DFT results

Task: estimate the harmonic transition-state theory on r²SCAN+rVV10//rev-vdW-DF2 result for the reaction Rh(acac)(CO)2* → Rh(acac)(CO)* + CO* on Rh(211) precovered with 1.7 acac per nm² (1.78 nm² cell, acac: acetylacetonate) (remark: the same calculation in rev-vdW-DF2 missed its lab check on clean surfaces' barriers; the slab's lower magnetic state isn't used; may be too fast, as any rise to the separated fragments isn't counted).
Answer: log10(k1/s⁻¹), forward step, T = 200 °C 9.0, log10(k1/s⁻¹), forward step, T = 300 °C 9.6 and log10(k1/s⁻¹), forward step, T = 400 °C 10.0

Q: What does harmonic transition-state theory on rev-vdW-DF2 give for the reaction Ru(PhEt)(chd)* → Ru(PhEt)* + chd* on Ru(10-15) precovered with 5.9 O per nm² (1.69 nm² cell, PhEt: ethylbenzene, chd: 1,3-cyclohexadiene) (remark: this method missed its lab check on clean surfaces' barriers; a bond is so stretched that an adsorbate may be little more than its pieces; the layer rearranges into a higher form than its reference, and a lower one may exist; the barrier may be far too high, as the path may not begin at the reactant's lowest pose; the search may have missed a lower arrangement of the layer; only an estimate, as no saddle converged; may be too fast, as any rise to the separated fragments isn't counted)?
A: The log10(k1/s⁻¹), forward step, T = 200 °C is 5.1, the log10(k1/s⁻¹), forward step, T = 300 °C is 6.8 and the log10(k1/s⁻¹), forward step, T = 400 °C is 8.0.

Q: What does harmonic transition-state theory on optB88-vdW//rev-vdW-DF2 give for HCHO(ads) → HCO(ads) + H(ads) on Ir(111) at a Cl precoverage of 7.8 nm⁻² (1.03 nm² surface supercell) (remark: the same calculation in rev-vdW-DF2 missed its lab check on clean surfaces' barriers; the layer rearranges into a higher form than its reference, and a lower one may exist; an adsorbed state may be short-lived; the search may have missed a lower arrangement of the layer)?
A: The log10(k1/s⁻¹), forward step, T = 200 °C is 9.5, the log10(k1/s⁻¹), forward step, T = 300 °C is 10.0 and the log10(k1/s⁻¹), forward step, T = 400 °C is 10.4.

Task: estimate the harmonic transition-state theory on RPBE//rev-vdW-DF2 result for MoI₄(ads) → MoI₃(ads) + I(ads) on Mo(110) at a Zn precoverage of 14.3 nm⁻² (1.12 nm² surface supercell) (remark: may be too fast, as any rise to the separated fragments isn't counted).
Answer: log10(k1/s⁻¹), forward step, T = 200 °C 9.6, log10(k1/s⁻¹), forward step, T = 300 °C 10.1, log10(k1/s⁻¹), forward step, T = 400 °C 10.5 and common logarithm of the reaction probability per molecule striking the surface from the gas at 300 °C -1.2